First-principles data

Ta3GaSi (Cmmm); r²SCAN (remark: −2.25 eV on another face); ΔE_ads(OH) at the r²SCAN level: -2.045 eV
gamma-phase Ni2Zn11 (110) surface; r²SCAN; ΔE_ads(OH) at the r²SCAN level: -0.49 eV; chlorine adsorption energy calculated with the r²SCAN functional: -1.07 eV; atomic chlorine adsorption energy minus OH adsorption energy from the r²SCAN meta-GGA: -0.587 eV
ZrNbCu (110) surface (P4/nmm), slab: large; r²SCAN; ΔE_ads(OH) at the r²SCAN level: -2.265 eV
MgZrGa2 (P4/mmm); r²SCAN; ΔE_ads(OH) at the r²SCAN level: -1.729 eV; atomic hydrogen adsorption energy minus OH adsorption energy from the r²SCAN meta-GGA: 1.19 eV
PtSe4 (P21/c), (100) surface, slab: large; r²SCAN; ΔE_ads(OH) at the r²SCAN level: 1.35 eV; ΔE_ads(OOH) at the r²SCAN level: 4.92 eV; adsorption energy of OH relative to that of OOH at the r²SCAN level: -3.566 eV
cubic BaNbO3 (100) surface, slab: large; r²SCAN; ΔE_ads(OH) at the r²SCAN level: -1.82 eV
Cu4MnTe4 (0001) surface (P-3m1), slab: large; r²SCAN; ΔE_ads(OH) at the r²SCAN level: 1.00 eV; ΔE_ads(OOH) at the r²SCAN level: 4.45 eV; adsorption energy of OH relative to that of OOH at the r²SCAN level: -3.454 eV
SrAu2Bi4 (100) surface (P42/mnm), slab: large; r²SCAN; ΔE_ads(OH) at the r²SCAN level: -1.52 eV